DFT results

Compound  Space group  System  Method  Remark  Result
PrAlSi (praseodymium aluminum silicide)  I41md  -  rev-vdW-DF2  -  enthalpy of formation -0.69 eV per atom
Sr4Mn3O10 (strontium manganese oxide)  Cmce  -  r²SCAN+U  -  density ρ 5.24 g/cc; decomposition energy (negative if stable) 4 meV/atom
Li2ErCuBr6 (lithium erbium copper bromide)  C2  -  PBEsol  -  piezoelectric coefficient e_33 along the direction of its maximum 0.42 C m⁻²; hydrostatic piezoelectric coefficient d_h 21.9 pC/N; largest squared coupling factor of the longitudinal thickness mode 14.7 %; minimum principal converse piezoelectric coefficient d with the field along the polar axis -12.14 pC/N
Rh2SnSb (rhodium tin antimonide)  Pmc21  -  r²SCAN+rVV10  -  calculated electronic band gap 0.00 eV
intermetallic HfCd  P4/nmm  -  r²SCAN+rVV10  -  transport spin polarization (negative if minority spins dominate) 0.00 %; RMS Fermi velocity v_F,rms 5.76 10⁵ m/s; lowest intraband plasma frequency over all polarization directions 4.14 eV; resistivity scaling figure of merit ρ_0 × λ 15.2 10⁻¹⁶ Ω m²; ρλ figure of merit along the optimum axis 14.0 10⁻¹⁶ Ω m²; ρλ along the worst axis 18.5 10⁻¹⁶ Ω m²
Ca2SnO4 (calcium tin oxide)  Pbam  -  Boltzmann equation in r²SCAN  -  off-diagonal share of the lattice thermal conductivity at room temperature from r2SCAN Boltzmann transport 3.08 %; ratio of maximum to minimum directional lattice thermal conductivity at room temperature from the Boltzmann transport equation with the r2SCAN functional 1.94; minimum over directions of the lattice thermal conductivity κ_l at room temperature from r2SCAN Boltzmann transport 8.72 W/(m·K); r2SCAN average phonon linewidth-to-frequency ratio at room temperature 1.4 %; direction-averaged lattice contribution to the thermal conductivity at room temperature from Boltzmann transport theory at the r2SCAN level 11.48 W/(m·K)
MgV2O6 (magnesium vanadium oxide)  P-1  -  Meep, on r²SCAN+U with the gap of HSE06  -  wire-grid PER at 248 nm 22.4 dB; 248 nm transmittance as a wire-grid polarizer 47 %
intermetallic TiTaNi6  P-6m2  -  r2SCAN  -  calculated electronic band gap 0.00 eV
Sc3CrO6 (scandium chromium oxide)  R-3  temperature: 300, grain: 20  PBEsol  without scattering by spins  largest principal value of the PBEsol BTE lattice thermal conductivity tensor at room temperature 17.69 W/(m·K); average lattice thermal conductivity of the isotopically pure crystal at room temperature (BTE, PBEsol) 17.05 W/(m·K); phonon thermal conductivity in the a direction at room temperature from the BTE with PBEsol force constants 17.69 W/(m·K); lattice thermal conductivity along the b axis at room temperature from the Boltzmann transport equation with PBEsol 17.69 W/(m·K); κ_L along the c axis at room temperature from the phonon BTE with PBEsol 15.70 W/(m·K)
In3MoO7 (indium molybdenum oxide)  P21  -  r²SCAN+U  -  enthalpy of formation -1.88 eV per atom
HgMgSSe  P3m1  -  HSE06  -  calculated electronic band gap 1.51 eV
ordered Sn0.75Si0.25O2  Immm  (011) facet  r2SCAN  -  surface energy per unit area 1.30 J m-2
wolframite InO4Ta  -  temperature: 300  HSE06  -  maximum directional lattice thermal conductivity κ_lat at room temperature (BTE with HSE06 force constants) 15.38 W/(m·K); isotopically pure mean κ_L at room temperature (HSE06, BTE) 12.17 W/(m·K); τ_4ph⁻¹/τ_tot⁻¹ for heat-carrying phonons at room temperature (HSE06, Boltzmann equation) 3.7 %; MFP below which phonons contribute 50% of κ_lat at room temperature (HSE06, BTE) 46.6 nm; lattice thermal conductivity κ_a at room temperature (Boltzmann transport, HSE06 hybrid functional) 12.06 W/(m·K); bb component of the lattice thermal conductivity tensor at room temperature (BTE with HSE06 force constants) 9.06 W/(m·K)
Ag2GaBSe4  I-4  -  DD-RSH-CAM with spin-orbit coupling  -  calculated electronic band gap 2.28 eV
SrAg2Se2 (strontium silver selenide)  P-3m1  -  HSE06  -  calculated direct band gap 1.50 eV
Sc4HfN4  I4/m  -  the bands' velocities (r²SCAN, with PBEsol's spin-orbit correction)  -  Drude plasma energy at the r2SCAN level, with any correction for the spin-orbit interaction 3.37 eV